adsorbed CH3NH2 on Ni(111) by r2SCAN+rVV10//rev-vdW-DF2 (remark: the same calculation in rev-vdW-DF2 missed its lab check on binding energies) → harmonic free energy of adsorption at 10 Pa (200 °C) 0.01 eV, harmonic free energy of adsorption at 10 Pa (300 °C) 0.25 eV, harmonic free energy of adsorption at 10 Pa (400 °C) 0.50 eV
Si2H6* -> SiH3SiH2* + H* on δ-Ni2Si(100) with Ni termination, in the b < a < c setting by optB88-vdW//rev-vdW-DF2 (remark: not checked against measurements; a bond is so stretched that an adsorbate may be little more than its pieces) → reaction energy (each species adsorbed separately) -0.10 eV
sphalerite-structure AlN:Cr (41.7 at.% of cations), relaxed lattice parameters and positions (zero stress), one Al28Cr20N48 SQS, no configurational averaging by r2SCAN+rVV10 (remark: an electronic state is unsure) → effective coordination number of Al 4.0, mean bond length of Al 1.887 Å, effective coordination number of Cr 4.0, mean bond length of Cr 1.942 Å, effective coordination number of N 4.0, mean bond length of N 1.907 Å
β-Si3N4(0001) with 6.0 F and 6.0 NH per nm², F atom (bonded to Si of the surface) of reacted F2 (split into F (on N) and F (on Si)), coverage 0.67 × 10¹⁴ cm⁻² by r2SCAN ΔSCF on r2SCAN+rVV10 geometries (remark: its lab check passed, but had no case like this; other products may be lower) → core-level F 1s binding energy (from the vacuum level of the adsorbate-free surface, calibrated to one measured line) 691.42 eV
gaseous Ge(OMe)⁻, anion of: methoxogermanium by ωB97M-V//ωB97X-D3(BJ) → ground-state spin multiplicity 3
tungsten (Im-3m), bound vacancy–sulfur pair, S in 9-fold W coordination by r2SCAN+rVV10 on rescaled r2SCAN geometries (remark: not checked against measurements) → binding energy of interstitial S to the vacancy (positive if they attract, without zero-point energy) 7.23 eV, binding energy of interstitial S to the vacancy (positive if they attract, with zero-point energy from r2SCAN) 7.28 eV
(101) surface of α-cristobalite SiO2 with a single-silanol density of 4.9 nm⁻², surface O atom (bonded to Si, and to Hf of the adsorbate; 0.2 Å below the adsorbate-free surface's top heavy atom) beside the adsorbed product of the step O-H* + HfCp(NMe2)3 → O-Hf(C5H5)(NMe2)2* + HNMe2, coverage 0.61 × 10¹⁴ cm⁻² by r2SCAN on r2SCAN+rVV10 geometries (remark: the product may have lower forms) → Bader charge of O (ground state) -1.48 e, Bader charge of O (with the core hole, counting its charge) -0.84 e
gaseous GeI3, name: triiodogermyl radical by CCSD(T)//ωB97X-D3(BJ) (remark: not checked against measurements) → vertical ionization energy 8.15 eV, adiabatic ionization energy 7.55 eV, adiabatic electron affinity 3.77 eV
NbSiAs (P4/nmm), relaxed using the r2SCAN functional by LAK → product ρλ of resistivity and mean free path (constant mean free path, along a) 42.7 ×10⁻¹⁶ Ω m², product ρλ of resistivity and mean free path (constant mean free path, along c) 50.3 ×10⁻¹⁶ Ω m², product ρλ of resistivity and mean free path (constant mean free path, from the conductivity's mean over directions) 45.0 ×10⁻¹⁶ Ω m²
Cu (Fm-3m), Al-N pair (Al on Cu's site and interstitial N), 108-site supercell, 4.05 Å apart, sharing 1 host neighbour, N beside 6 Cu by DFT (r2SCAN) (remark: not checked against measurements) → binding energy (positive if they attract) 0.015 eV
gaseous ZrCp(NMe2)3, name: (cyclopentadienyl)tris(dimethylamido)zirconium by ωB97X-D3(BJ) → shortest Zr-C distance (center to ligand) 2.515 Å, longest Zr-C distance (center to ligand) 2.559 Å, shortest Zr-N distance (center to ligand) 2.046 Å, longest Zr-N distance (center to ligand) 2.062 Å, smallest Cp-Zr-N angle 110 degrees, largest Cp-Zr-N angle 116 degrees
free-standing porous h-BN monolayer (one six-atom ring missing, 6 edge atoms capped with one H each) interacting with a single N2 molecule, at the equilibrium physisorption geometry by HSE06-D3(BJ) on r2SCAN+rVV10 geometries → theoretical gap between the filled and empty levels at Γ (in a periodic sheet of 72 atoms) 5.42 eV
surface reaction Ta(NH)I(ads) → Ta(HI)N(ads) on N-terminated ε-TaN(10-11) by harmonic transition-state theory on rev-vdW-DF2 (remark: this method missed its lab check on barriers; only an estimate, as no saddle converged) → log10 of the forward rate constant in s⁻¹ (200 °C) -12.5, log10 of the forward rate constant in s⁻¹ (300 °C) -7.9, log10 of the forward rate constant in s⁻¹ (400 °C) -4.7, log10 of the backward rate constant in s⁻¹ (300 °C) 8.7
single Pt-for-Co substitution 2.1 Å under the mixed Al–Co termination of CoAl(110) by BEEF-vdW on rescaled rev-vdW-DF2 geometries (remark: the same calculation in rev-vdW-DF2 missed its lab check on pure metals) → substitution energy (Pt taken from solid Pt, Co returned to ferromagnetic solid Co) -0.71 eV, segregation energy (from the like site 4.1 Å deep, negative if this site is favored) -0.24 eV
bare (0001) surface of α-Al2O3, ordered monolayer of the amine C12H27N (R-NH2 → RNH2*, R = dodecyl), molecules packed at 5.11 per nm², 1 to a cell by BEEF-vdW on rev-vdW-DF2 geometries (remark: not checked against measurements) → reaction energy per molecule (from the uncoated surface and the gas, negative if favourable) -1.76 eV
amorphous InGaZnO4, Ga atom (bonded to 5 O; 3.71 Å from the defect) at interstitial H (charge -1; as H on metal; nearest metals Zn at 1.7 Å, Zn at 1.7 Å, In at 2.6 Å, Ga at 3.3 Å and Zn at 3.3 Å) by HSE06 on r2SCAN geometries (remark: such values missed their lab check; a learned potential made the glass; usually not the lowest form at this charge) → quadrupole coupling C_Q of ⁷¹Ga 10.1 MHz
H-terminated 4H-SiC(000-1) with bilayer steps, reaction NH2(g) + H* → NH3(g) (abstraction by a radical) at a surface Si atom at a step's edge, 2.62 nm² slab cell by ωB97M-V//r2SCAN+rVV10 (remark: r2SCAN+rVV10 missed its lab check on barriers; no saddle was found) → overall barrier (largest rise from any state to a later one, desorption included) 0.24 eV
zinc-blende CdS (F-43m), interstitial Al by DFT (r2SCAN) (remark: the guest may have taken a host atom's site) → distance from the Al atom to its nearest neighbour, S (charge +1) 2.28 Å
amorphous Ga-Zn oxide (Ga:Zn = 1:1), O atom (bonded to 2 Ga and 1 Zn; 3.83 Å from the defect) at interstitial H (charge +1; as a hydroxyl; nearest metals Ga at 2.3 Å, Zn at 2.3 Å, Ga at 2.4 Å, Ga at 2.6 Å and Zn at 2.8 Å) by DFT (r2SCAN) (remark: not checked against measurements; a learned potential made the glass; without the cell's charged background, about 0.2 eV higher per unit of positive charge; with the core hole its sign may differ) → initial-state O 1s binding-energy shift (relative to its element's mean in the defect-free film) 0.15 eV, initial-state O 1s binding-energy shift (relative to the same atom without the defect) 0.15 eV
gaseous ZnCl(OH), name: chloro(hydroxo)zinc by binary-encounter-Bethe (BEB) theory on Hartree-Fock orbitals with an ωB97M-V threshold (remark: not checked against measurements) → total electron-impact ionization cross section at 100 eV 7.56 Å², total electron-impact ionization cross section at 200 eV 6.41 Å², total electron-impact ionization cross section at 500 eV 4.10 Å², total electron-impact ionization cross section at 1000 eV 2.61 Å²
acid dissociation [Hf(OH)5(H2O)]⁻ ⇌ [Hf(OH)6]²⁻ + H⁺ in aqueous solution by r2SCAN-D4/SMD//B3LYP-D4 with no outer waters and a literature proton hydration energy (remark: the same calculation in ωB97M-V/SMD missed its lab check; the method's mean absolute error on like measurements is 4.0 log units) → pKa at 25 °C 14.2
Br-terminated Si(100)-(2×1) (one Br per dimer atom), one impact of a neutral 25 eV Ar atom, incident along the normal, on a line that passes 0.53 Å from Si 2.5 Å below the top and 1.39 Å from Si 3.8 Å below the top, slab at 0 K, depths below the host's highest atom, negative above it by r2SCAN molecular dynamics (remark: one trajectory, not a mean) → depth of the projectile (at 464.7 fs) -3.70 Å
gaseous SiCl3(OPh), name: trichloro(phenoxy)silane by ωB97M-V//ωB97X-D3(BJ) → change in the cation's energy on relaxing from the neutral's geometry -0.56 eV
a Ge dangling bond (backed by two Si and one Ge) near the interface of SiO2 on relaxed Si0.5Ge0.5(001), 0.9 Å into the Si0.5Ge0.5 from interface 1, total charge 0, reaction: Ge• + H2O → Ge-OH + H by HISS (remark: one path at one site in one model; the released atom ends up bonded, not free; not checked against measurements) → forward barrier 1.23 eV
AlHCl adsorbed on the Al-terminated (110) surface of γ-TiAl by rev-vdW-DF2 (remark: some starts fell apart, so it may be short-lived) → shortest bond from adsorbate Al to surface Al 2.59 Å, shortest bond from adsorbate Al to surface Ti 2.61 Å, shortest bond from adsorbate H to surface Al 1.74 Å, Al-Cl bond length within the adsorbate 2.14 Å, Al-H bond length within the adsorbate 1.80 Å
Na-Ga codoped zincblende ZnO with 25% and 25% of the cations replaced, respectively, relaxed lattice parameters and positions (zero stress), one Zn24Na12Ga12O48 SQS, no configurational averaging by DFT (r2SCAN) (remark: not checked against measurements) → lattice constant a 4.637 Å
a regular C-C bond with added O near the interface of SiO2 on the polar faces of 4H-SiC (model 4), 1.1 Å into the 4H-SiC from interface 1, the Si face, (0001), of 4H-SiC against SiO2 by TASK (remark: one site in one model; the passivant doesn't stay bonded at the defect; the defect moves or rebonds away from this site; includes a wider rearrangement of the stack; the same calculation in HSE06 missed its lab check) → transition level above valence band of 4H-SiC (+2/0) 0.54 eV
gaseous SiH(OMe)2⁻, singlet, anion of: hydridodimethoxosilicon by ωB97X-D3(BJ) → Si-H distance (center to ligand) 1.559 Å, shortest Si-O distance (center to ligand) 1.740 Å, longest Si-O distance (center to ligand) 1.753 Å, smallest H-Si-O angle 92 degrees, largest H-Si-O angle 97 degrees, O-Si-O angle 101 degrees
uncovered Ru(0001) substrate, one impact of a neutral 25 eV Ar atom, normal impact on a slab at 0 K, aimed 0.1 Å away from the topmost Ru, with a top Ru atom 0.10 Å off the incident axis and another Ru, 2.0 Å deep, 1.48 Å off it, taken when the force acting on the projectile is strongest by r2SCAN+rVV10 on r2SCAN geometries (remark: not checked against measurements; one trajectory, not a mean) → potential energy (relative to the slab at rest and the projectile far away) 18.62 eV
Cl-doped amorphous Ga-Zn-O (one Cl_O, Ga:Zn = 1:2), O site, original bond lengths 1.89 Å (Ga) and 1.96, 2.01, 2.02 Å (Zn), Fermi energy at the CBM, relative to ½Cl2 and ½O2 by HSE06 (relaxed in HSE06) (remark: a learned potential made the glass; not checked against measurements; one site in one model; the ion has left its site, so it's more like an interstitial near a neutral vacancy; includes a lasting rearrangement of the glass) → formation energy (charge -1) 2.58 eV
gas-phase dissociative ionization e⁻ + SiMe2(NHSiMe3) → SiMe(NHSiMe3) + CH3⁺ + 2 e⁻ by B2GP-PLYP-D3(BJ)//ωB97X-D3(BJ) (remark: not checked against measurements) → thermochemical threshold energy at 0 K 11.90 eV
aluminum (Fm-3m), P interstitial (P_{i}) by RPBE + defect scattering theory (remark: a host atom left its site as it relaxed) → residual resistivity in the dilute limit 3.90 μΩ cm per at.%